Calculations on ordered Ge0.5Si0.5 (P3112, no. 151) with hybrid DFT (HSE06) yield a calculated E_g (direct) of 2.40 eV and a calculated SOC-corrected band gap of 1.92 eV. When Ge0.5Si0.5 (alloy, amorphous) is measured, the optical gap is 1.45 eV (film, hydrogenated a-Si,Ge:H, about 50 at.% Ge, glow discharge, Tauc plot).